Simulation summary

bare monoclinic ZrO2(-111), surface O atom (bonded to 2 Zr, and to W of the adsorbate; 0.1 Å below the adsorbate-free surface's top heavy atom) beside the adsorbed product of the step WF5* → WF4* + F* (earlier: WF6 dissociates at its bond to F), coverage 0.75 per nm² by r2SCAN+rVV10 (remark: the product may have lower forms) → O-Zr bond length (min) 2.15 Å, maximum bond distance r_max(O–Zr) 2.31 Å, substrate–adsorbate bond distance d(O–W) 1.90 Å